Calculated properties

Q: What does TASK give for N-on-O substitutional defect near the amorphous HfO₂/amorphous InGa₃Zn₂O₈ heterointerface (a-HfO₂ side, 1.9 Å from interface 1, local coordination 3 Hf + 1 Zn) (remark: one site in one model; a metastable level in HSE06; includes a wider rearrangement of the stack; the same calculation in HSE06 missed its lab check)?
A: The +2/+1 trap level above the valence band edge of amorphous InGa₃Zn₂O₈ is 1.42 eV and the +1/0 trap level above the valence band edge of amorphous InGa₃Zn₂O₈ is 1.94 eV.